According to r2SCAN, BaC2O2N2 (R-3c) (at 300 K) has a frequency below which heat is carried in 100 nm grains (50%) of 44 cm-1 and a frequency below which heat is carried in 100 nm grains (90%) of 109 cm-1.

According to r2SCAN, AgAlSSe (Cc) (at T = 300 K) has a frequency below which heat is carried in 100 nm grains (50%) of 42 cm-1 and a frequency below which heat is carried in 100 nm grains (90%) of 347 cm-1.

According to r2SCAN+rVV10, BaOSb2Sr3 (I4mm) (at T = 600 K) has a frequency below which heat is carried in 100 nm grains (50%) of 51 cm-1 and a frequency below which heat is carried in 100 nm grains (90%) of 151 cm-1.

According to r2SCAN, YCuO3 (Pbcm) (at 600 K) has a frequency below which heat is carried in 100 nm grains (50%) of 90 cm-1 and a frequency below which heat is carried in 100 nm grains (90%) of 279 cm-1.

At the r2SCAN level, Ba2Si (Pnma) (at 600 K) shows a frequency below which heat is carried in 100 nm grains (50%) of 34 cm-1 and a frequency below which heat is carried in 100 nm grains (90%) of 91 cm-1.

At the r2SCAN level, Bi2O9Se3 (P2_1/c) (at T = 300 K) shows a frequency below which heat is carried in 100 nm grains (50%) of 31 cm-1 and a frequency below which heat is carried in 100 nm grains (90%) of 148 cm-1.

At the r2SCAN level, Cr4Se8Sn (F-43m) (at T = 300 K) shows a frequency below which heat is carried in 100 nm grains (50%) of 49 cm-1 and a frequency below which heat is carried in 100 nm grains (90%) of 98 cm-1.

According to r2SCAN, InO6Y3 (Cmc2_1) (at T = 600 K) has a frequency below which heat is carried in 100 nm grains (50%) of 82 cm-1 and a frequency below which heat is carried in 100 nm grains (90%) of 284 cm-1.